Simulation summary

At the DFT (r2SCAN) level, antiperovskite Er3AlC shows an energy liberated by reaction with solid Al of 0.59 eV per Al atom and a first-stage gravimetric Al uptake capacity of 16.2 %.
At the DFT (r2SCAN) level, CaF2-type nickel disilicide shows an energy liberated by reaction with solid Al of 0.76 eV per Al atom and a first-stage gravimetric Al uptake capacity of 11.7 %.
According to DFT (r2SCAN), Y4NiGe8 [Pmm2, no. 25] (remark: the crystal is unstable) has an energy liberated by reaction with solid Al of 0.56 eV per Al atom.
According to DFT (r2SCAN), pyrochlore lanthanum hafnate [Fd-3m, no. 227] has an energy liberated by reaction with solid Al of 0.37 eV per Al atom and a first-stage gravimetric Al uptake capacity of 18.1 %.
At the DFT (r2SCAN) level, ScNiP [Pnma, no. 62] (species: Al, start: crystal) shows an energy liberated by reaction with solid Al of 0.90 eV per Al atom and a first-stage gravimetric Al uptake capacity of 20.0 %.
At the DFT (r2SCAN) level, ZrNi2Al5 [I4/mmm] (species: Al, start: crystal) shows an energy liberated by reaction with solid Al of 0.31 eV per Al atom and a first-stage gravimetric Al uptake capacity of 7.9 %.
At the DFT (r2SCAN) level, Zr3Te [I-4] (species: Al, start: crystal) shows an energy liberated by reaction with solid Al of 1.14 eV per Al atom and a first-stage gravimetric Al uptake capacity of 9.2 %.
According to DFT (r2SCAN), Y2ZrN3 [P-3m1] has an energy liberated by reaction with solid Al of 0.40 eV per Al atom and a first-stage gravimetric Al uptake capacity of 15.6 %.
At the DFT (r2SCAN) level, C40 NbSi2 [P6222] shows an energy liberated by reaction with solid Al of 0.11 eV per Al atom and a first-stage gravimetric Al uptake capacity of 54.3 %.
According to DFT (r2SCAN), AuTl2 [I4/mcm] (remark: the crystal is unstable) has an energy liberated by reaction with solid Al of 0.77 eV per Al atom.
According to DFT (r2SCAN), Ag3O [P-31m] has an energy liberated by reaction with solid Al of 7.70 eV per Al atom and a first-stage gravimetric Al uptake capacity of 4.0 %.
According to DFT (r2SCAN), Zr2Al [I4/mcm, no. 140] (remark: the crystal is unstable) has an energy liberated by reaction with solid Al of 1.44 eV per Al atom.
At the DFT (r2SCAN) level, hexagonal zirconium monoxide shows an energy liberated by reaction with solid Al of 0.71 eV per Al atom and a first-stage gravimetric Al uptake capacity of 25.2 %.
According to DFT (r2SCAN), C40 tantalum disilicide [P6422, no. 181] has an energy liberated by reaction with solid Al of 0.03 eV per Al atom and a first-stage gravimetric Al uptake capacity of 34.1 %.
According to DFT (r2SCAN), Tl2ZrO3 [Pnma, no. 62] (remark: the crystal is unstable) has an energy liberated by reaction with solid Al of 5.44 eV per Al atom.
According to DFT (r2SCAN), Fe5Ir3 [P4/mmm, no. 123] (remark: the crystal is unstable) has an energy liberated by reaction with solid Al of 2.24 eV per Al atom.